DFT results

DFT-r2SCAN predicts that Pd6Ag2S (Fm-3m) has a formation energy of -0.2 eV/atom.

DFT-r2SCAN predicts that La2NiPdCu (P21/m) has an interband ε2 (0.5 eV) of 75, an interband ε2 (0.75 eV) of 51, an interband ε2 (1 eV) of 33, an interband ε2 (1.25 eV) of 26, an interband ε2 (1.5 eV) of 22 and an interband ε2 (2 eV) of 17.